trigonal MgKSbCl<sub>6</sub> (P312), (11-20) face, thickness t = 6.7 Å; HSE06 hybrid DFT; mean distance to the nearest neighbour: 2.447 Å; distance between the film's outermost nuclei: 5.389 Å; shortest distance between two atoms: 2.275 Å
orthorhombic Ni<sub>3</sub>Fr<sub>2</sub>S<sub>4</sub> (Fmmm), (110) face, thickness t = 5.1 Å; r2SCAN meta-GGA; mean distance to the nearest neighbour: 2.430 Å; distance between the film's outermost nuclei: 4.776 Å; shortest distance between two atoms: 2.080 Å
orthorhombic Y<sub>2</sub>S<sub>3</sub> (Pnma), (010) face, thickness t = 3.8 Å; HSE06 hybrid DFT; mean distance to the nearest neighbour: 2.603 Å; distance between the film's outermost nuclei: 3.074 Å; shortest distance between two atoms: 2.569 Å
rhombohedral VTaHfC<sub>2</sub> (R3m), (11-20) face, thickness t = 6.2 Å; r2SCAN meta-GGA; mean distance to the nearest neighbour: 2.052 Å; distance between the film's outermost nuclei: 4.826 Å; shortest distance between two atoms: 1.960 Å
monoclinic SnTiS<sub>4</sub> (P2<sub>1</sub>/c), (001) face, thickness t = 12.2 Å; r2SCAN meta-GGA; mean distance to the nearest neighbour: 2.352 Å; distance between the film's outermost nuclei: 12.19 Å; shortest distance between two atoms: 2.059 Å
monoclinic Ni<sub>2</sub>PtCo<sub>2</sub> (C2/m), (001) face, thickness t = 12.1 Å; GGA-PBEsol; mean distance to the nearest neighbour: 2.432 Å; distance between the film's outermost nuclei: 10.96 Å; shortest distance between two atoms: 2.370 Å
Pd<sub>4</sub>Cr, slab cut parallel to the (001) plane, around 8 angstroms thick, outermost chromium swapped out for vanadium; GGA-PBEsol (remark: doubtful); mean distance to the nearest neighbour: 2.576 Å; height between the outermost atoms: 5.852 Å; distance from a replaced site to the nearest atom of the rest of the film: 2.499 Å
URh2Ge2 (P4/nmm), (100) surface, 8.3 Å film; GGA-PBEsol (remark: not the ground state); mean distance to the nearest neighbour: 2.525 Å; distance between the film's outermost nuclei: 6.725 Å; shortest distance between two atoms: 2.417 Å
orthorhombic AlPd<sub>2</sub>Sr (Pmmn), (010) face, thickness t = 13.8 Å; r2SCAN meta-GGA; mean distance to the nearest neighbour: 2.705 Å; distance between the film's outermost nuclei: 12.87 Å; shortest distance between two atoms: 2.514 Å
rhombohedral SnPbTe<sub>2</sub> (R3m), (11-20) face, thickness t = 4.4 Å; HSE06 hybrid DFT; mean distance to the nearest neighbour: 2.895 Å; distance between the film's outermost nuclei: 2.067 Å; shortest distance between two atoms: 2.856 Å
YPt5Al2 (I4/mmm), (100) surface, 8.1 Å film; r2SCAN meta-GGA; mean distance to the nearest neighbour: 2.587 Å; distance between the film's outermost nuclei: 6.504 Å; shortest distance between two atoms: 2.484 Å
orthorhombic BiAsS<sub>3</sub> (Pnma), (001) face, thickness t = 19.5 Å; HSE06 hybrid DFT; mean distance to the nearest neighbour: 2.418 Å; distance between the film's outermost nuclei: 18.57 Å; shortest distance between two atoms: 2.275 Å
tetragonal La<sub>2</sub>Sb (I4/mmm), (100) face, thickness t = 9.1 Å; r2SCAN meta-GGA; mean distance to the nearest neighbour: 3.257 Å; distance between the film's outermost nuclei: 7.457 Å; shortest distance between two atoms: 3.165 Å
monoclinic Cd<sub>3</sub>PbS<sub>4</sub> (Cm), (010) face, thickness t = 10.5 Å; HSE06 hybrid DFT; mean distance to the nearest neighbour: 2.526 Å; distance between the film's outermost nuclei: 9.441 Å; shortest distance between two atoms: 2.442 Å
MgPd6Zn5 (Cmmm), (010) surface, 6.1 Å film; r2SCAN meta-GGA; mean distance to the nearest neighbour: 2.615 Å; distance between the film's outermost nuclei: 4.231 Å; shortest distance between two atoms: 2.583 Å
orthorhombic Ag<sub>2</sub>SbS<sub>3</sub> (Imm2), (100) face, thickness t = 9.2 Å; r2SCAN meta-GGA; mean distance to the nearest neighbour: 2.402 Å; distance between the film's outermost nuclei: 7.595 Å; shortest distance between two atoms: 2.321 Å